First-principles data

At the isotropic Eliashberg theory in r2SCAN level, SrAlSn [P63mc] shows a superconducting temperature by isotropic Eliashberg theory in r2SCAN of 2.4 K.
According to isotropic Eliashberg theory in r2SCAN, CaYAl6 [P4/mmm] has a superconducting temperature by isotropic Eliashberg theory in r2SCAN of 0.1 K.
At the isotropic Eliashberg theory in r2SCAN level, Cu7Ge2 [P-62m] shows a superconducting temperature by isotropic Eliashberg theory in r2SCAN of 0.0 K.
At the isotropic Eliashberg theory in r2SCAN level, Sc2Mg3Ti2B12N [R3m] shows a superconducting temperature by isotropic Eliashberg theory in r2SCAN of 1.5 K.
At the isotropic Eliashberg theory in r2SCAN level, Nb6MoB8C3 [P-3m1] shows a superconducting temperature by isotropic Eliashberg theory in r2SCAN of 8.3 K.
At the isotropic Eliashberg theory in r2SCAN level, ζ′-Au5Sn shows a superconducting temperature by isotropic Eliashberg theory in r2SCAN of 0.8 K. Measurements on Au5Sn (R32) find a superconducting temperature of 1.1 K.
At the isotropic Eliashberg theory in r2SCAN level, Ti4ZnB6 [Cmmm] shows a superconducting temperature by isotropic Eliashberg theory in r2SCAN of 0.0 K.
At the isotropic Eliashberg theory in r2SCAN level, LiRuP [P4/nmm] shows a superconducting temperature by isotropic Eliashberg theory in r2SCAN of 0.0 K.
At the isotropic Eliashberg theory in r2SCAN level, MgZr3P4 [Pm-3m] shows a superconducting temperature by isotropic Eliashberg theory in r2SCAN of 1.4 K.
According to isotropic Eliashberg theory in r2SCAN, Zr3Rh2IrIn3 [P-6] has a superconducting temperature by isotropic Eliashberg theory in r2SCAN of 2.7 K.
According to isotropic Eliashberg theory in r2SCAN, BaAu [Cmcm] has a superconducting temperature by isotropic Eliashberg theory in r2SCAN of 0.1 K.
According to isotropic Eliashberg theory in r2SCAN, TiNb2C3 [P-3m1] has a superconducting temperature by isotropic Eliashberg theory in r2SCAN of 9.3 K.